crystal	symmetry	system	theory	remark	⁶⁹Ga isotropic hyperfine coupling [MHz]	axial hyperfine coupling constant b of ⁶⁹Ga (with A∥ = a + 2b) [MHz]
β-Ga2O3	-	potassium on the gallium site, charge +2, spin 2, on the Ga site with 4 O at a mean 1.84 Å, about C1 symmetry, nucleus: Ga with 6 O at 1.87 to 2.10 Å, 5.26 Å from the atom with the most spin	PBEsol on HSE06 geometries	a lower, rearranged state exists; the ground state is unsure; the isotropic part lacks core polarization	-21.3	0.19
wurtzite GaN	P63mc	As on N's site next to As on N's site, charge +1, spin 1/2, about Cs symmetry, nucleus: Ga with 3 N at 1.92 to 1.93 Å and 1 As at 2.29 Å, 2.29 Å from the atom with the most spin, mean of 2 alike	r2SCAN on HSE06 geometries	the isotropic part lacks core polarization; in a test radical the isotropic part was over 25% off the all-electron value	-23.9	-1.35